Formula & Symmetry & Case & Functional & Remark & Result \\
\hline
unsupported 6-cation-layer ZrO2 (-111) slab cleaved from the monoclinic P21/c phase & - & clean surfaces, 1 Be substituting for Zr and 1 O vacancy per 44 Å² cell, dopants in the surface cation layer & one-shot HSE06 on r2SCAN+rVV10 orbitals and geometries & not checked against measurements & solution energy per Be from wurtzite-type (B4) BeO, precipitating monoclinic ZrO2 1.002 eV per Be \\
α-aluminium oxide & R-3c, No. 167 & N substitutional on O paired with a Zn substitutional on Al, charge -1, spin 1/2, about C1 symmetry, nucleus: Zn with 5 O at 1.94 to 2.19 Å and 1 N at 2.20 Å, part of the defect, 2.2 Å from the atom with the most spin & PBEsol on HSE06 geometries & - & ⁶⁷Zn quadrupolar coupling constant CQ 14.9 MHz; spin-up minus spin-down electron count in the atom's Voronoi cell 0.066 electrons \\
N-incorporated SiO2 on the polar surfaces of 4H-SiC & - & C atom (bonded to 2 H at 1.08 to 1.10 Å and 2 Si at 1.94 to 1.98 Å; bonded to the added H; 0.7 Å into the amorphous SiO2 from the interface at the Si face (0001) of 4H-SiC) at interstitial H (charge 0; spin moment 1 μB; 1.1 Å into the amorphous SiO2 from the interface at the Si face (0001) of 4H-SiC) in a stack & PBEsol ΔSCF on HSE06 geometries & atoms' shifts narrowly missed their lab check; one small model of the interface; the mean of any spin-split line & C 1s BE shift vs. the same atom without the defect -0.36 eV \\
MoN & Pnma & Bi on Mo's site, rich limits set by the pure elements or spontaneous vacancies, ignoring other compounds & PBEsol on r2SCAN geometries & not checked against measurements; the perfect host can distort, which makes this less sure & dissolution energy of Bi from bulk Bi (Mo-rich) 5.95 eV; dissolution energy of Bi from bulk Bi (N-rich) 4.88 eV \\
the reaction Ti(CH3)Cl3* → Ti(CH2)Cl3* + H* on Al-terminated γ-TiAl(110) precovered with 8.8 CH3 per nm² & - & 1.37 nm² cell & harmonic transition-state theory on r2SCAN+rVV10//rev-vdW-DF2 & the same calculation in rev-vdW-DF2 missed its lab check on clean surfaces' barriers; the layer has a lower arrangement that the search missed; the surface itself rearranges; the search may have missed a lower arrangement of the layer; may include a further rebuilding of the surface; the layer is metastable; any barrier to entering the layer is left out; only an estimate, as no saddle converged; the slab's lower magnetic state isn't used; may be too fast, as any rise to the separated fragments isn't counted & decadic logarithm of the reactive sticking coefficient at 300 °C in the absence of blocking by the layer -4.6 \\
gas-phase dissociative electron attachment e⁻ + AlMe(NiPr2) → Al(NiPr2) + CH3⁻ & - & - & CCSD(T)//ωB97X-D3(BJ) & not checked against measurements & reaction threshold energy from thermochemistry at 0 K 1.56 eV \\
osmium monosilicide (OsSi) & Pm-3m, No. 221 & free-standing [100] nanowire (d = 1.52 nm), modeled as a periodic Os21Si21 cell of 42 atoms & RPBE on rescaled r2SCAN geometries & this method missed its lab check on elements' work functions & work function Φ 4.62 eV \\
otherwise clean InP(110) & - & reaction Ga(CH3)2* → GaCH3* + CH3* (decomposition of an adsorbed fragment; the group's CH3 moves to a surface In atom that is bonded to its site, and its Ga atom bonds to a surface P atom that is two bonds from its site) at two bonded surface atoms (In-CH3 and P-Ga(CH3)2), 1.47 nm² cell & r2SCAN+rVV10 & this method missed its lab check on barriers & activation energy 0.77 eV; energy barrier of the reverse step 0.43 eV \\